Calculated properties

Be₆Cu₂Pd (space group R3̄m) by r2SCAN+rVV10 => ρ 5.79 g/cc, energy relative to competing phases 14 meV per atom, crystal binding energy relative to isolated atoms 4.24 eV per atom, Fermi-level density of states 0.18 per eV per atom
lead pyrotantalate (Pb₂Ta₂O₇) (space group P2/c) by r2SCAN meta-GGA => ρ 9.31 g/cc, energy relative to competing phases 56 meV per atom, crystal binding energy relative to isolated atoms 6.24 eV per atom
gallium monoxide (GaO) (space group P6₃/mmc) by rev-vdW-DF2 => ρ 5.40 g/cc, energy relative to competing phases 140 meV per atom
AuPdTi₆ (space group Pm3̄) by r2SCAN meta-GGA => ρ 7.52 g/cc, energy relative to competing phases 2 meV per atom, crystal binding energy relative to isolated atoms 4.82 eV per atom, Fermi-level density of states 0.80 per eV per atom
CuAg₂SbS₄ (space group I4̄2m) by r2SCAN meta-GGA => ρ 4.91 g/cc, energy relative to competing phases 33 meV per atom, crystal binding energy relative to isolated atoms 3.20 eV per atom
CsTa4Ni20Cu4Te4 (space group P4/mmm) by r2SCAN+rVV10 => ρ 8.96 g/cc, energy relative to competing phases 5 meV per atom, crystal binding energy relative to isolated atoms 5.08 eV per atom, Fermi-level density of states 0.25 per eV per atom
W₂NbO₈ (space group P2₁2₁2₁) by r2SCAN+U => ρ 6.41 g/cc, energy relative to competing phases 26 meV per atom
Sr₃P₂H₄ (space group Pna2₁) by r2SCAN+rVV10 => ρ 3.13 g/cc, energy relative to competing phases 40 meV per atom, crystal binding energy relative to isolated atoms 3.27 eV per atom
GaSi₂O₈As (space group P3₂) by r2SCAN+rVV10 => ρ 3.56 g/cc, energy relative to competing phases 67 meV per atom, crystal binding energy relative to isolated atoms 5.52 eV per atom
CrNb₃₁Ge₁₅B (space group Cm) by DFT (PBEsol) => ρ 8.50 g/cc, energy relative to competing phases 35 meV per atom, Fermi-level density of states 0.44 per eV per atom
Zr₁₀Pd₄Lu₅N₂₀ (space group C2/m) by r2SCAN meta-GGA => ρ 7.66 g/cc, crystal binding energy relative to isolated atoms 6.37 eV per atom, Fermi-level density of states 0.282 per eV per atom
Al₄CuFe₃ (space group P1) by r2SCAN meta-GGA => ρ 5.50 g/cc, energy relative to competing phases 79 meV per atom, crystal binding energy relative to isolated atoms 4.20 eV per atom, Fermi-level density of states 0.39 per eV per atom